DFT results

the gas-phase dissociative ionization e⁻ + MoCp2Me2 → MoCp2Me⁺ + CH3 + 2 e⁻ was studied in ωB97M-V//ωB97X-D3(BJ) (remark: not checked against measurements; a ground state's spin is unsure), where its thermodynamic energy threshold E_thr at 0 K equals 7.67 eV.
an extra Al atom in amorphous TeO2 (charge +3, Fermi level at mid-gap, mean over cells' lowest sites) was studied in PBEsol on r2SCAN geometries (remark: not checked against measurements; a learned potential made the glass), where its E_sol vs. bulk Al equals -5.07 eV and its solution energy (atomic Al reference) equals -8.88 eV.
Within HSE06 on r2SCAN geometries, an O atom (bonded to 2 In and 1 Ga; 2.67 Å from the defect) at interstitial H (charge -1; as H on metal; nearest metals Zn at 1.7 Å, In at 1.9 Å, In at 2.8 Å, Zn at 3.0 Å and Zn at 3.2 Å) in amorphous InGaZnO_x (In/Ga/Zn molar ratio 3/1/2) (remark: such values missed their lab check; a learned potential made the glass; usually not the lowest form at this charge; includes a lasting rearrangement of the glass) is found to have a NQCC C_Q for ¹⁷O of 5.82 MHz.
Within PBEsol ΔSCF on r2SCAN+rVV10 geometries, a surface Cu atom (bonded to 9 Cu, and to C of the adsorbate; 0.1 Å above the adsorbate-free surface's top heavy atom; one of 3 alike) beside the adsorbed product of the step Mo(CO)6 → Mo(CO)5* + CO* on bare Cu(111) (coverage 1.14 per nm²) (remark: its lab check passed, but had no case like this; the product may have lower forms) is found to have a Cu 2p3/2 binding energy (referenced to the Fermi level, calibrated to one measured line) of 933.01 eV and a XPS chemical shift of Cu 2p3/2 from the substrate component of 0.20 eV.
GeCl4 + SiH2I2 → GeCl3I + SiH2ClI (gas-phase ligand exchange) was studied in ωB97M-V//ωB97X-D3(BJ) (remark: not checked against measurements), where its enthalpy of reaction at 298 K equals -21.9 kJ/mol, its Gibbs free energy of the products relative to the reactants at 100 °C and 1 bar equals -28.4 kJ/mol, its Gibbs free energy of the products relative to the reactants at 200 °C and 1 bar equals -30.0 kJ/mol, its Gibbs free energy of the products relative to the reactants at 300 °C and 1 bar equals -31.6 kJ/mol and its Gibbs free energy of the products relative to the reactants at 400 °C and 1 bar equals -33.2 kJ/mol.
Within LDA on r2SCAN+rVV10 geometries, a freestanding ZrO2 membrane with (101) faces and 16 cation layers, derived from the polar oIII polymorph (Pca2_1) (polar axis: c, adsorbates: none, face labels: as-cut polarization) (remark: not checked against measurements; the film left that phase as it relaxed, and what it became depends on the search) is found to have a surface excess energy per unit area relative to the parent crystal, averaged over both sides of 1.977 J/m^2, a relative energy ΔE referenced to monoclinic P21/c bulk of 326.0 meV per cation and a vacuum level difference between the polar faces (positive minus negative) of 0.00 eV.
Within optB88-vdW//rev-vdW-DF2, Ir(acac)3 adsorbed on Ir(111) precovered with 11.2 Al per nm² (1.61 nm² cell, acac: acetylacetonate) (remark: the same calculation in rev-vdW-DF2 missed its lab check on clean surfaces; the search may have missed a lower arrangement of the layer; it binds differently on the clean surface) is found to have a change in adsorption energy relative to the clean surface (positive = weaker binding) of 1.41 eV.
Within r²SCAN, interstitial N in BN [F-43m] (charge -1) (remark: such values missed their lab check) is found to have an initial-state shift in N 1s core-electron binding energy (ΔCEBE) from its perfect-crystal value, for a single atom 0.0 Å from the defect center of -3.58 eV, an initial-state shift in N 1s core-electron binding energy (ΔCEBE) from its perfect-crystal value, for a single atom 1.3 Å from the defect center of -3.57 eV, an initial-state N 1s core-level shift (CLS) in binding energy vs. pristine bulk, mean over 4 atoms 2.3 Å from the defect centre of -0.98 eV and an initial-state N 1s core-level shift (CLS) in binding energy vs. pristine bulk, mean over 4 atoms 2.6 Å from the defect centre of -0.55 eV.